Pb3HfTi2O9 (P4mm, tetragonal) | HSE06 | calculated minimum vertical band gap: 3.947 eV